Calculated properties

- tetragonal K₅TlF₈ (potassium thallium fluoride) (I4̄, No. 82): DFT (r2SCAN) nearest-neighbour bond length d(Tl–F) 2.26 angstrom, nearest-neighbour bond length d(K–F) 2.57 angstrom